[HSE06 + SOC] Sc2SnTe4 (space group C2/m, no. 12), p-type carriers: absolute Seebeck coefficient S(T = 900 K) at doping level N = 1e+18 cm⁻³ = -46 uV/K, absolute Seebeck coefficient S(T = 900 K) at doping level N = 1e+19 cm⁻³ = 59 uV/K, absolute Seebeck coefficient S(T = 900 K) at doping level N = 1e+20 cm⁻³ = 159 uV/K
[HSE06 + SOC] Ti2SnO6 (space group P-31m, no. 162), p-type carriers: absolute Seebeck coefficient S(T = 900 K) at doping level N = 1e+18 cm⁻³ = 799 uV/K, absolute Seebeck coefficient S(T = 900 K) at doping level N = 1e+19 cm⁻³ = 601 uV/K, absolute Seebeck coefficient S(T = 900 K) at doping level N = 1e+20 cm⁻³ = 404 uV/K, absolute Seebeck coefficient S(T = 900 K) at doping level N = 1e+21 cm⁻³ = 217 uV/K
[r²SCAN + SOC] tantalum trisulfide (TaS3) (space group P21/m, no. 11), p-type carriers (remark: The undoped crystal's own electrons and holes change the coefficient by 10 μV/K or more up to 10¹⁹ per cm³ at 300 K, up to 10²⁰ at 600 K and up to 10²⁰ at 900 K, and the second set's often at heavier doping and lower temperature too. Those values, of which some even have their sign reversed, hang on the gap, and on giving electrons and holes the same relaxation time. r2SCAN usually makes a gap too narrow. HSE06 gives these bands a gap of 0.49 eV): absolute Seebeck coefficient S(T = 900 K) at doping level N = 1e+18 cm⁻³ = -15 uV/K, absolute Seebeck coefficient S(T = 900 K) at doping level N = 1e+19 cm⁻³ = -6 uV/K, absolute Seebeck coefficient S(T = 900 K) at doping level N = 1e+20 cm⁻³ = 84 uV/K, absolute Seebeck coefficient S(T = 900 K) at doping level N = 1e+21 cm⁻³ = 126 uV/K
[r²SCAN + SOC] NbVO5 (space group P4/nmm, no. 129), p-type carriers: absolute Seebeck coefficient S(T = 900 K) at doping level N = 1e+18 cm⁻³ = 851 uV/K, absolute Seebeck coefficient S(T = 900 K) at doping level N = 1e+19 cm⁻³ = 653 uV/K, absolute Seebeck coefficient S(T = 900 K) at doping level N = 1e+20 cm⁻³ = 454 uV/K, absolute Seebeck coefficient S(T = 900 K) at doping level N = 1e+21 cm⁻³ = 257 uV/K